[GGA-PBEsol] polar orthorhombic (Pca21) Hf0.5Zr0.5O2 with La on 3.12% of the cation sites and H on 1.56% of the anion sites, stress-free, one quasi-random Zr16Hf15LaO63H cell, uniform polarization reversal with the polar and spacer layers swapping roles (remark: the same calculation in r2SCAN+rVV10 missed its lab check; another path to the same state is lower; real films switch at far lower fields): forward intrinsic coercive field (maximum-slope estimate from the switching path) = 15.9 MV/cm, homogeneous-switching coercive field from the path's steepest slope, backward = 13.8 MV/cm